First-principles data

[r²SCAN] Mn substituting for Cu at the coincidence interface of Al-terminated θ-CuAl2(001) with O-terminated α-quartz SiO2(0001), most stable site, one solute atom per 1.08 nm², matched at 3:5 surface cells, rotated by 15°, SiO2 strained by 3.5% and -0.4% (remark: an idealized interface, with no sites tried inside the SiO2; the partner has distorted): shortest Mn-Al distance from the solute = 2.48 Å, shortest Mn-Cu distance from the solute = 2.64 Å, Bader charge of the Mn solute = -1.24 e, Hirshfeld magnetic moment of the Mn solute = 2.77 μB, Voronoi volume of the Mn solute = 15.0 Å³
[r²SCAN] Al-site Mn at the [001] symmetric tilt Σ5 (210) boundary in the L1₂ intermetallic Al3Sc, most energetically favourable site, 1 impurity atom per 1.12 nm²: shortest Mn-Al distance from the solute = 2.48 Å, shortest Mn-Sc distance from the solute = 3.07 Å, Hirshfeld magnetic moment of the Mn solute = 3.34 μB, Voronoi volume of the Mn solute = 17.7 Å³